First-principles data

According to transition-state theory on ωB97M-V//r²SCAN+rVV10, the reaction O-H* + Ru(tmm)(CO)3 → O-Ru(CO)3(tmm·H)* (Ru(tmm)(CO)3 = tricarbonyl(trimethylenemethane)ruthenium) at a full inhibitor layer of trimethoxy(propyl)silane (bound by Si(nPr)(OMe)3 + H* → SiC5H13O2* + CH4O; 2.8 per nm²) on amorphous SiO<sub>2</sub> with 4.1 OH per 100 Å² of surface (1.45 nm² cell, gas at 10 Pa) (remark: not checked against measurements; an upper limit; from a constrained structure, not a true saddle; one patch of a glass that a learned potential made; the slab has a lower form; the true top may be higher; with estimated vibrations) has a log10 of the forward rate constant from the adsorbed state (s⁻¹) at 250 °C of -7.4.

According to transition-state theory on ωB97M-V//r²SCAN+rVV10, the reaction MoOF5* + H2 → MoHF5(OH)* on amorphous Al2O3 with 7.2 OH per nm², carrying the product of MoF6 → MoF5* + F* (with one of the surface's O pulled off it and onto the Mo in the product's settled form, so that the unit has no bond to the surface) (1.11 nm² cell, gas at 10 Pa) (remark: not checked against measurements; one patch of a glass that a learned potential made; the precursor's own reaction is doubtful; the slab has a lower form; with estimated vibrations) has a log10 of the forward rate constant from the adsorbed state (s⁻¹) at 250 °C of -13.2.

According to transition-state theory on rev-vdW-DF2//r²SCAN+rVV10, the reaction [C2F3O2]* + Hf(NMe2)4 → NMe2* + [C2F3O2]Hf(NMe2)3 (Hf(NMe2)4 = tetrakis(dimethylamido)hafnium) at a full inhibitor layer of CF3COOH (bound by CF3COOH + NH2* → C2O2F3* + NH3; 3.4 per nm²) on amorphous Si<sub>3</sub>N<sub>4</sub> with 4.3 NH<sub>2</sub> and 4.3 NH per 100 Å² of surface (1.16 nm² cell, gas at 10 Pa) (remark: not checked against measurements; an unconfirmed saddle; its edge-sharing tetrahedra may be unusually reactive; one patch of a glass that a learned potential made; the slab has a lower form; with estimated vibrations) has a log10 of the forward rate constant from the adsorbed state (s⁻¹) at 250 °C of -17.3.

According to transition-state theory on optB88-vdW//r²SCAN+rVV10, the reaction [C6H6N]* + Ru(cymene)(chd) → [C6H6N]Ru(cymene)* + chd (Ru(cymene)(chd) = (1,3-cyclohexadiene)(p-cymene)ruthenium) at a full inhibitor layer of aniline (bound by aniline → C6H6N* + ½ H2; 1.9 per nm²), less one molecule per cell, on bare Ru(0001) (1.57 nm² cell, gas at 10 Pa) (remark: not checked against measurements; crowded by its periodic images; from a constrained structure, not a true saddle; with estimated vibrations) has a log10 of the forward rate constant from the adsorbed state (s⁻¹) at 250 °C of -0.2.

At the transition-state theory on HSE06-D3(BJ)//r²SCAN+rVV10 level, the reaction O-H* + HfCpCl3 → O-HfCl3* + CpH (HfCpCl3 = trichloro(cyclopentadienyl)hafnium) at a full inhibitor layer of (dimethylamino)trimethylsilane (bound by SiMe3(NMe2) + H* → SiC3H9* + C2H7N; 2.5 per nm²), less one molecule per cell, on amorphous HfO2 with 6.7 OH per nm² (1.19 nm² cell, gas at 10 Pa) (remark: not checked against measurements; one patch of a glass that a learned potential made; with estimated vibrations) shows a log10 of the forward rate constant from the adsorbed state (s⁻¹) at 250 °C of 1.3.